{"formula": "β-Si3N4(0001) (6.0 NH2/nm², 6.0 NH/nm²)", "case": "C atom (in C5H5Mg; bonded to H and 2 C; one of 3 alike) of the adsorbed product of the step N-H* + MgCp2 → N-Mg(C5H5)* + CpH, at a coverage of 0.67/nm²", "xc": "PBEsol ΔSCF on r2SCAN+rVV10 geometries", "remark": "its lab check passed, but had no case like this; the product may have lower forms", "binding energy E_b of the carbon 1s level with respect to the vacuum level of the surface without adsorbates (calibrated to one measured line) [eV]": 287.74}
{"formula": "dried amorphous SiO2 substrate with exposed, strained silicon sites and 1.4 × 10¹⁴ free OH groups per cm²", "case": "C atom (in C2H6N; bonded to 3 H and N; one of 2 alike) of reacted Ta(NMe2)5 (split into C8H24N4Ta (on O) and C2H6N (on Si)), at a coverage of 0.69/nm²", "xc": "r2SCAN ΔSCF on r2SCAN+rVV10 geometries", "remark": "its lab check passed, but had no case like this; one small patch, and a learned potential made the glass; the surface is metastable, as it has a lower form; other products may be lower", "binding energy E_b of the carbon 1s level with respect to the vacuum level of the surface without adsorbates (calibrated to one measured line) [eV]": 291.58}